First-principles data

PBEsol+DMFT predicts that Sc2NiAl8 (No. 123) has a largest lasting moment of a d shell in the paramagnet of 0.023 μB, a largest instantaneous moment of a d shell of 0.946 μB and a mass enhancement of the quasiparticles of 1.015.
PBEsol+DMFT gives TiTe2 (Cm) a largest lasting moment of a d shell in the paramagnet of 0.121 μB, a largest instantaneous moment of a d shell of 1.525 μB and a mass enhancement of the quasiparticles of 1.150.
PBEsol+DMFT gives RuPt3 (No. 123) a largest lasting moment of a d shell in the paramagnet of 0.268 μB, a largest instantaneous moment of a d shell of 1.603 μB and a mass enhancement of the quasiparticles of 1.109.
PBEsol+DMFT gives MnPt2 (No. 71) (remark: not the ground state) a largest lasting moment of a d shell in the paramagnet of 3.807 μB and a largest instantaneous moment of a d shell of 3.936 μB.